r2SCAN+rVV10 run on polar o-Hf0.5Zr0.5O2 with 3.12% of the cations replaced by Co and 1.56% of the O sites left vacant as compensation, cell and ions relaxed to zero stress, single Zr16Hf15CoO63 SQS cell, single-domain state, 1 along the long axis, 3 along P measured from the fluorite phase (remark: not checked against measurements) finished: piezoelectric tensor component e33 = -1.38 C/m², piezoelectric tensor component e31 = -1.45 C/m², piezoelectric tensor component e32 = -1.65 C/m², piezoelectric tensor component e15 = -0.23 C/m², piezoelectric tensor component e24 = 0.66 C/m²
r²SCAN run on tetragonal ZrO2, substitutional vanadium on the zirconium site finished: V local moment for q = -2 (PAW sphere) = 2.58 Bohr magnetons
PBEsol run on wurtzite Al0.67Sc0.33N with Mg on 8.33% of the cation sites and O on 8.33% of the anion sites, stress-free, one quasi-random Al28Sc16Mg4N44O4 cell, single domain (remark: not checked against measurements) finished: piezoelectric tensor component e33 = 3.11 C/m², piezoelectric tensor component e31 = -0.86 C/m², piezoelectric tensor component e15 = -0.23 C/m², effective thin-film piezoelectric coefficient e31,f = -3.43 C/m²
ωB97M-V//ωB97X-D3(BJ) run on gas-phase dissociation AlCl2(OMe)⁻ → AlCl2⁻ + OCH3 (remark: not checked against measurements) finished: D(0 K) = 3.22 eV
r2SCAN+rVV10 run on aniline adsorbed on 4H-SiC(0001), with one H on each top Si atom, intact molecule, surface coverage 1.02 nm^-2 finished: minimum nonbonded C(ads)···H(surf) distance = 2.83 angstrom
a collision-limit estimate on r2SCAN-D4//PBE0-D3(BJ) run on the gas-phase reaction MoO2(OMe)2 → MoO2(OMe) + OMe (remark: not checked against measurements) finished: upper-limit estimate of log10(k∞ / s⁻¹) at T = 200 °C = -24.7, upper-limit estimate of log10(k∞ / s⁻¹) at T = 300 °C = -17.0, upper-limit estimate of log10(k∞ / s⁻¹) at T = 400 °C = -11.6
B2GP-PLYP-D3(BJ)//ωB97X-D3(BJ) run on the gas-phase dissociative electron attachment e⁻ + IrHCl3 → IrHCl2⁻ + Cl (remark: not checked against measurements) finished: thermodynamic threshold energy at 0 K = -0.50 eV
rev-vdW-DF2//r2SCAN+rVV10 run on BCl3/Cu2O(111) adsorption system with a bare substrate, intact molecule, surface coverage 0.81 nm^-2 (remark: not checked against measurements; the surface is metastable, as it has a lower form) finished: E_slab+ads − E_slab − E_ads,free = -2.37 eV
RPBE on rescaled r2SCAN geometries run on cubic Cu (Fm-3m, cubic), Ti-S complex formed by replacing two Cu atoms with one Ti and one S, 108-site cell, d_pair = 2.40 Å, site-to-site distance 2.53 Å, 4 host neighbors in common (remark: the same calculation in r2SCAN missed its lab check on indium's pairs in Cu and Ag) finished: E_bind (> 0 attractive, < 0 repulsive) = 0.366 eV
r2SCAN+rVV10 run on 6.25 cat% Al-doped polar orthorhombic HfO2 (Pca21) with charge-compensating vacancies on 1.56% of the oxygen sites and dopants sequentially filling neighboring cation layers perpendicular to the c axis, stress-free Hf30Al2O63 supercell, uniform ferroelectric switching through the tetragonal phase (remark: this method missed its lab check; the tetragonal structure is distorted; real films switch at far lower fields) finished: intrinsic Ec from the steepest slope of the path (forward) = 15.5 MV/cm, homogeneous-switching coercive field from the path's steepest slope, backward = 9.0 MV/cm
LDA run on perovskite SrTiO3, (111) film clamped to the lattice of BaSnO3, space group Cc, pseudocubic axes a ≤ b ≤ c (remark: not checked against measurements) finished: a = 3.973 angstrom, unit-cell dimension b = 3.981 angstrom, lattice constant c = 3.981 angstrom, Vf.u. = 62.69 Å3, ⟨B–X–B⟩ angle (B = octahedral cation, X = bridging anion) = 166.5 °, maximum deviation of the cell angles from 90° = 3.2 °
ωB97M-V//PBE0-D3(BJ) run on gas-phase reaction MoO2(acac)2 → MoO2(CH3C(O)CHC(CH2)O) + Hacac, Hacac: acetylacetone (enol), acac: acetylacetonate (remark: this method missed its lab check on main-group barriers; the saddle lies below the separated products) finished: ΔH‡(298 K), single step = 174.0 kJ mol⁻¹
PBE0-D3(BJ) on r2SCAN+rVV10 geometries run on a-SiO2 with OH:Si = 1:6 (Si36O75H6 cell), reaction Si-O + HF → Si-F + H-O of one molecule with one Si-O bond, at one Si–O–Si linkage of 138°, 1.62 Å breaking bond selected for a low-energy final state, target Si bonded to 4 O, leaving O to 2 Si (remark: the glass is a bond-switching model) finished: calculated Γ-point band gap of the cell before the molecule is introduced = 8.18 eV, calculated HOMO–LUMO gap of the reactant-complex cell at Γ = 8.08 eV, calculated zone-centre energy gap of the cell at the reaction's saddle point = 8.05 eV, calculated HOMO–LUMO gap of the product cell at Γ = 7.88 eV
HISS run on W_Ga point defect close to the interface of amorphous HfO2 on amorphous InGaZnO4, a-InGaZnO4 side of interface 1, d = 2.8 Å (remark: one site in one model; shallow levels aren't counted) finished: lowest-formation-energy charge state with the Fermi level at the valence band edge of amorphous InGaZnO4 = 3 e, stable charge q with the Fermi energy at the amorphous InGaZnO4 conduction-band edge = 1 e
ωB97M-V//ωB97X-D3(BJ) run on the gas-phase dissociation ZnHI⁺ → ZnH⁺ + I (remark: not checked against measurements) finished: D(0 K) = 1.67 eV
HSE06 on r2SCAN+rVV10 geometries run on a 5-layer stack of MoS2 in AbA BcB AbA BcB AbA stacking, sites lettered from the bottom, anions in capitals (remark: not checked against measurements) finished: calculated VBM–CBM gap = 1.51 eV
RPA+rSE@PBEsol//r2SCAN+rVV10 run on NH3 on α-cristobalite SiO2(101) with 4.9 single silanols per nm², intact molecule, surface coverage 0.61 nm^-2 (remark: the same calculation in CCSD(T)-corrected RPA+rSE missed its lab check) finished: E_slab+ads − E_slab − E_ads,free = -0.67 eV
optB86b-vdW on r2SCAN geometries run on cubic Ir (Fm-3m, cubic), solute Ru atoms (remark: the same calculation in r2SCAN missed its lab check on differences between solutes) finished: equilibrium vacancy-mechanism diffusion activation energy Q, measured from its lowest-energy site = 4.51 eV
one-shot HSE06 on r2SCAN+rVV10 orbitals and geometries run on slab model of the antipolar orthorhombic Pbca HfO2 (100) surface (free-standing, 6 cation layers), top and bottom surfaces each with 4 H2O added per 26 Å², Miller indices of the 10.0 × 5.2 × 5.0 Å cell (remark: not checked against measurements; some molecules are loosely bound and turn easily; sensitive to the arrangement of H; the k-mesh can miss a band edge) finished: VBM depth below the mean vacuum level of the two faces = 8.65 eV, electron affinity averaged over both surfaces = 2.41 eV, calculated VBM–CBM gap (counting any surface states) = 6.24 eV
r2SCAN+rVV10 run on clean bixbyite Y2O3(111), ligand transfer O* + SOCl2 → O-SOCl* + Cl*, which hands Cl to a top Y atom (originally bonded to 5 O), surface unit cell of 1.94 nm² finished: ZPE correction to Ea (from the adsorbed state) = 0.00 eV, difference in zero-point vibrational energy between the transition state and the separated reactants = 0.02 eV, ZPE correction to E_ads before reaction = 0.02 eV, ΔZPE of reaction (separated reactants → product) = 0.05 eV
r²SCAN run on C54 TiSi2(001) / 2.6 O atoms per nm² / bcc Mo(110) junction, bottom layer first, surface-cell ratio 4:11, at most 2% strain, each crystal's close-packed direction rotated by 13° relative to that of the one below, lattice parameters ordered a < b < c (remark: this method missed its lab check; an idealized interface; it has moments that may be an artifact) finished: W_sep at the weakest cut = 2.17 J/m²
r2SCAN-D4//ωB97X-D3(BJ) run on gas-phase dissociation BCl(OEt) → B(OEt) + Cl (remark: not checked against measurements) finished: bond dissociation energy at 0 K = 3.54 eV
B3LYP-D4/C-PCM run on the second transition state in the aqueous cleavage of the Si-O bond of Si(NH2)2(OH)-OSiH3 (a cluster model of silicon oxynitride) by HF, 3 further explicit waters, etchant at 1 mol/L, associative path; at this point: 2 H transfers finished: Si–O_LG distance (LG: leaving group) = 1.669 angstrom, imag. freq. (abs. value) = 660 cm^-1
r2SCAN+rVV10 run on ZnEt2 adsorbed on fluorinated anatase TiO2(101), with 5.2 terminal F and 5.2 bridging F per nm², coverage 0.86 per nm², intact (remark: the gap nearly closes, so it's sensitive to the cell and method) finished: non-local dispersion part of the adsorption energy = -0.39 eV